EAM (force field) gives AlNi6Au (P4/mmm, No. 123) a G_VRH of 45.83 GPa, an aggregate Young's modulus Y (VRH) of 122.5 GPa, a C11 of 158.8 GPa, a C12 of 107.9 GPa, a C13 of 108.0 GPa and a C33 of 159.3 GPa.